bare rutile-phase TiO2(110) slab, reaction Ti(tfac)2* + Htfac(g) → Ti(tfac)3* + H* (on O) (tfac = trifluoroacetylacetonate) at a top Ti atom (originally bonded to 5 O), lateral cell area of 1.15 nm²; HSE06-D3(BJ)//r2SCAN+rVV10 (remark: not checked against measurements; a state may be metastable; crowded by its periodic images; sensitive to the slab's thickness); ligand uptake energy (negative = exothermic): -0.58 eV
InGaZnO4 in P2/m, N on O's site next to N on O's site, Ga and Zn ordered in rows, charge +1, spin 1/2, on the O site with 2 Ga and 2 Zn at a mean 1.99 Å and the O site with 2 Ga and 2 Zn at a mean 1.99 Å, about C2h symmetry, nucleus: Ga with 5 O at 1.88 to 2.16 Å, 3.55 Å from the atom with the most spin, mean of 4 alike; PBEsol on HSE06 geometries (remark: the sign means little, as η is near 1); ⁶⁹Ga quadrupole coupling constant: -7.85 MHz
Ni3Si in Pm-3m, cleavage on the (111) plane, L12 structure, cut between atomic planes 2.00 Å apart, with Ni and Si outermost on both sides; r²SCAN; dangling-bond density of the as-cut surface: 57.8 per nm²; constrained (uniaxial-strain) modulus M normal to the plane: 446 GPa
Ru in P63/mmc, Mn-H pair (Mn on Ru's site and interstitial H), 96-site supercell, 3.55 Å apart, sharing 2 host neighbours, H beside 6 Ru; r²SCAN; V_rel(pair) − ΣV_rel(isolated defects): -0.1 Å3; largest shift in position of any host atom: 0.04 angstrom; partial charge on manganese from Bader analysis: 0.69 e; nearest Mn–Ru separation: 2.64 angstrom; displacement of Mn from the ideal lattice site: 0.00 angstrom; partial charge on hydrogen from Bader analysis: -0.20 e
3C-SiC in F-43m, Ni on Si's site, 3C polytype, charge +1, spin 1/2, about C3v symmetry, nucleus: Ni with 4 C at 1.92 to 1.93 Å, part of the defect and with the most spin; HSE (remark: not checked against measurements); eQV_zz/h for ⁶¹Ni: -42.1 MHz; asymmetry parameter of the electric-field-gradient (EFG) tensor: 0.00
clean TiN(100) surface, N atom (in C9H24N3Zr; bonded to 2 C and Zr, and to Ti of the surface; one of 2 alike) of the adsorbed product of the step Zr(NEtMe)4 → Zr(NEtMe)3* + NEtMe*, at a coverage of 0.86/nm²; r2SCAN+rVV10 (remark: the product may have lower forms); length of the shortest nitrogen–carbon bond: 1.46 angstrom; N-C bond length (max): 1.47 angstrom; N-Zr bond distance: 2.16 angstrom; N–Ti(surf) bond length: 2.34 angstrom; vertical offset Δz from the highest non-H atom of the pre-adsorption surface: 2.3 angstrom
SiO2/4H-SiC(11-20) interface, Si atom (bonded to 2 O at 1.56 to 1.65 Å, 1 H at 1.81 Å and 1 C at 1.82 Å; 2.2 Å from the defect's centre; 0.8 Å into the amorphous SiO2 from the interface) at an O vacancy (charge +2; 0.6 Å into the amorphous SiO2 from the interface) in a stack; r2SCAN ΔSCF on HSE06 geometries (remark: atoms' shifts narrowly missed their lab check; one small model of the interface; a final state kept from drawing electrons into an empty level; the frozen core made Si's shifts 12% too large in test molecules; includes this model's interface dipole); Si 2p binding energy minus its average over interior sites of the 4H-SiC without the defect: 3.12 eV
substitutional fluorine impurity (F_O) in amorphous In-Ga-Zn-O of composition In:Ga:Zn = 4:2:3; HSE (remark: a learned potential made the glass; not checked against measurements; a lower hop is often missed; one hop doesn't show how mobile it is); site-to-site standard deviation of the lowest single-hop migration barrier of F in charge state +1: 0.37 eV
protonolysis reaction YCl3 + (CH3)3CNH2 → Y((CH3)3CNH)Cl2 + HCl in the gas phase; collision-limit rate theory on PW6B95-D3(BJ)//ωB97X-D3(BJ) (remark: the same calculation in ωB97M-V missed its lab check on rates; no saddle was found, and the real rate may be far lower; the pair may be trapped as a complex); decadic logarithm of an upper limit on the reaction rate constant in cm³ per molecule per second at 100 °C in the high-pressure limit: -25.5; decadic logarithm of an upper limit on the reaction rate constant in cm³ per molecule per second at 200 °C in the high-pressure limit: -22.3; decadic logarithm of an upper limit on the reaction rate constant in cm³ per molecule per second at 300 °C in the high-pressure limit: -20.1; decadic logarithm of an upper limit on the reaction rate constant in cm³ per molecule per second at 400 °C in the high-pressure limit: -18.6
transition state for the gas-phase ligand-exchange reaction MoF6 + Ga(CH3)3 → Mo(CH3)F5 + Ga(CH3)2F, reaction path with 2S+1 = 1; ωB97X-V; r(Ga–F) for the bond being formed: 2.12 angstrom; Mayer bond order of the developing gallium–fluorine bond: 0.18
hydroxylated monoclinic HfO2(-111) surface (2.3 terminal OH/nm², 2.3 bridging OH/nm²), surface O atom (bonded to 3 Hf, and to Al of the adsorbate; 1.6 Å below the adsorbate-free surface's top heavy atom) beside the adsorbed product of the step O-H* + O-AlMe(OiPr)* → (O)2Al(OiPr)* + CH4 (earlier: AlMe2(OiPr) monomer binds at O-H and loses Me as CH4), at a coverage of 0.76/nm²; PBEsol ΔSCF on r2SCAN+rVV10 geometries (remark: its lab check passed, but had no case like this; the product may have lower forms); binding energy Eb of the oxygen 1s level with respect to the vacuum level of the surface without adsorbates (calibrated to one measured line): 535.49 eV; O 1s relative binding energy (substrate line set to zero): 0.14 eV
(101) surface of α-cristobalite SiO2 with 4.9 Q³ silanols per nm², reaction O-As(NMe2)2* + H2O → O-As(NMe2)(OH)* + HNMe2 (co-reactant's ligand exchange; following O-H* + As(NMe2)3 → O-As(NMe2)2* + HNMe2; the grafted As is bonded to one O of the surface), periodic cell with a 1.63 nm² cross section; HSE06-D3(BJ)//r2SCAN+rVV10; calculated thin-slab band gap including surface states before the reaction: 5.19 eV; slab HOMO energy vs. vacuum before reaction: -6.12 eV; slab LUMO energy relative to vacuum before the reaction step: -0.93 eV; calculated band gap of the thin slab at the transition state (surface states included): 4.73 eV; calculated thin-slab band gap including surface states after the reaction and removal of any gaseous product: 5.38 eV; post-reaction HOMO level of the slab relative to E_vac (any gaseous by-product removed): -6.41 eV